| Compound | Space group | System | Functional | Remark | Result | experiment |
|---|---|---|---|---|---|---|
| α-CsCl | Pm-3m | -1.5% biaxial strain in the (111) plane | GW (G0W0@PBE) | - | calculated band gap 7.93 eV | unstrained CsCl (Pm-3m): band gap = 8.2 eV |
| tetragonal K2MnF4 (potassium tetrafluoromanganate(II)) | I4/mmm | under biaxial strain of -0.5% in the (001) plane | DFT (PBEsol) | - | largest spin moment on one atom 4.055 μB; energy relative to the unstrained cell 0.202 meV/atom; mean in-plane stress, positive in tension -0.412 GPa | unstrained K2MnF4 (tetragonal, I4/mmm): ordered moment = 4.5 μB (for Mn, neutron diffraction) |
| tetragonal AgCuS (silver copper sulfide) | P4/nmm | under an applied pressure of 4 GPa | DFT (LDA) | doubtful | density of states within about 0.2 eV of the Fermi level 0.080 states/eV per atom | - |
| hexagonal GaAs (gallium arsenide) | P63mc | with the lattice vectors of InAs | revPBE | - | lowest optical phonon at the zone centre (negative if imaginary) 57.65 cm⁻¹ | - |
| spinel silicon nitride | - | under biaxial strain of +0.8% in the (110) plane | DFT (r2SCAN) | doubtful | hole mass (harmonic mean over directions) 0.748 m_e | - |
| cubic lead aluminum bismuth oxide Pb2AlBiO6 | Fm-3m | under an applied pressure of 12 GPa | DFT (r2SCAN) | - | mean electron mass 0.29 m_e | - |
| trigonal Mg3Sb2 (magnesium antimonide) | P-3m1 | - | r2SCAN0 | - | calculated band gap 1.53 eV | band gap = 0.82 eV (α, 298 K) |
| trigonal Zn3SSe2 | P3m1 | uniaxial [1-100] strain of +0.5% | PBE+D3(BJ) | - | mean electron mass 0.13 m_e | - |
| Cu2FeGeS4 | I-42m | - | DFT (PBEsol) | - | net moment 0.48 μB/atom | - |
| HfFeNO | R3m | - | MACE-MPA-0 (machine-learned potential) | - | volume 11.8 Å³/atom | - |
| cubic magnesium osmium hydride Mg2OsH6 | Fm-3m | under biaxial strain of +1% in the (111) plane | PW91 | - | calculated smallest direct gap 3.337 eV | - |
| CsLiZnF4 | P4/mmm | at 6 GPa | mBJ | - | hole mass (harmonic mean over directions) 1.786 m_e | - |
| Ca2SnSb | Amm2 | +2.4% biaxial strain in the (010) plane, other dimensions held | DFT (PBEsol) | - | mean distance to the nearest neighbour 3.148 Å; shortest distance from Ca to its first shell of neighbours 3.234 Å; longest distance from Ca to its first shell of neighbours 3.290 Å | - |
| Ge5Si3 | R3m | +2.25% uniaxial strain along [0001] | DFT (PBEsol) | - | hole mass (harmonic mean over directions) 0.102 m_e | - |
| monoclinic WMo3S5Se3 | Cm | - | DFT (LDA) | - | calculated band gap 0.68 eV | - |
| Ta3WC4 | P2/m | - | DFT (LDA) | - | volume 10.6 Å³/atom | - |
| monoclinic aluminum hafnium oxide Al2Hf2O7 | C2/m | - | MACE-MPA-0 (machine-learned potential) | - | volume 12.7 Å³/atom | - |
| Nb2S5 | I4/mmm | - | vdW-DF-cx | - | density of states within about 0.2 eV of the Fermi level 0.449 states/eV per atom | - |
| rock-salt tantalum carbide | - | uniaxial [111] strain of -2% | DFT (LDA) | - | density of states within about 0.2 eV of the Fermi level 0.322 states/eV per atom; mean Fermi velocity 9.281 10⁵ m/s | - |
| SnGeSSe | - | sheet, uniaxial Δa/a_0 = -1%, with a the shortest lattice vector | DFT (PBEsol) | - | calculated band gap 0.70 eV | - |
| tetragonal ZrSiS (zirconium silicon sulfide) | P4/nmm | under biaxial strain of -1.2% in the (001) plane | DFT (PBEsol) | - | lattice constant a 3.481 Å; lattice constant c 8.062 Å; density 5.147 g/cm³; mean distance to the nearest neighbour 2.564 Å; shortest distance from Si to its first shell of neighbours 2.461 Å; longest distance from Si to its first shell of neighbours 2.788 Å | unstrained ZrSiS (PbFCl type, P4/nmm): a = 3.55, c = 8.07 Å (X-ray diffraction); unstrained ZrSiS (tetragonal, P4/nmm): density = 4.96 g/cm³ (calculated from X-ray cell) |
| orthorhombic lithium lead hafnium selenide Li2PbHfSe4 | Pmm2 | under an applied pressure of 3 GPa | HSE06@PBE | - | calculated smallest direct gap 1.079 eV | - |
| rhombohedral ordered In0.5Al0.5N | R3m | with the lattice vectors of InGaN2 | DFT (PBEsol) | without LO-TO splitting | top optical phonon 680 cm-1 | - |
| trigonal K2IrF6 (potassium hexafluoroiridate(IV)) | P-3m1 | - | DFT (PBEsol) | - | density of states within about 0.2 eV of the Fermi level 0.807 states/eV per atom; spin polarisation near the Fermi level -97.83 %; largest spin moment on one atom 0.475 μB | - |
| monoclinic Zr2NbAl9 intermetallic | C2/m | with the lattice vectors of Ti2NbAl9 | DFT (PBE) | - | calculated band gap 0.00 eV | - |
| monoclinic GaAl3B2As6 | Cm | under biaxial strain of -0.5% in the (001) plane | rSCAN | - | mean electron mass 0.24 m_e | - |
| rhombohedral Mg2TiGeO6 | R3 | - | DFT (PBE) | - | hole mass (harmonic mean over directions) 1.639 m_e | - |
| orthorhombic AlB3N4 | Imm2 | under an applied pressure of 0.5 GPa | revPBE+D3(BJ) | doubtful | hole mass (harmonic mean over directions) 1.149 m_e | - |
| ScInO3 | R3c | - | DFT (PBE) | - | energy of formation -2.51 eV/atom | - |
| orthorhombic iron nickel boride FeNiB2 | Pmn21 | - | optB88-vdW | doubtful | density of states within about 0.2 eV of the Fermi level 0.343 states/eV per atom | - |
| orthorhombic ordered W0.5Mo0.5O3 | Pmc21 | under biaxial strain of +0.5% in the (001) plane | rev-vdW-DF2 | - | longest distance from O to its first shell of neighbours 2.058 Å; strain normal to the (001) plane -0.784 % | - |
| Sc3GaAs4 | P3m1 | - | MACE-MPA-0 (machine-learned potential) | doubtful; without LO-TO splitting | top optical phonon 233 cm-1 | - |